{"formula": "NbSi₄C₅", "sg": "No. 119", "case": "Ge_C (site 2 of 3), sublattice concentration 1/25", "xc": "vdW-DF2", "DOS near EF (about ±0.4 eV) [states/eV per atom]": 0.303}
{"formula": "Ru₃PtAl₄", "sg": "No. 166", "xc": "mBEEF", "remark": "doubtful: it includes the strain energy of another functional's geometry", "formation energy per atom [eV/atom]": -1.03}
{"formula": "CoAlF₆", "sg": "No. 148", "case": "Sn_Al, sublattice concentration 1/4", "xc": "DFT-PBEsol", "DOS near EF (about ±0.4 eV) [states/eV per atom]": 0.456, "spin polarization near the Fermi level [%]": -99.88, "M_tot per cell [μB]": 15, "maximum spin magnetic moment on a single atom [μB]": 3.070}
{"formula": "Mg₃MnN₃", "sg": "No. 63", "case": "neutral V_N (5-fold site), 28-atom supercell, elemental reference states", "xc": "DFT-r2SCAN", "E_f [eV]": 2.73}
{"formula": "Sc₅NO₅", "sg": "No. 12", "case": "(100) surface, 4.7 Å thick", "xc": "DFT-PBEsol", "work function Φ [eV]": 2.25}
{"formula": "CsInBr₃", "sg": "No. 2", "case": "(010) surface, 7.5 Å thick", "xc": "DFT (LDA)", "theoretical Eg (direct) [eV]": 2.752}
{"formula": "TaMnB4", "sg": "P6/mmm", "case": "neutral B-on-Mn antisite, 48-atom cell", "xc": "HSEsol", "remark": "doubtful", "M_tot per cell [μB]": 1.47}
{"formula": "Hg2SeTe", "sg": "P3m1", "xc": "PET-OMAD-S+D3(BJ) (machine-learned potential)", "volume [Å³ per atom]": 30.6}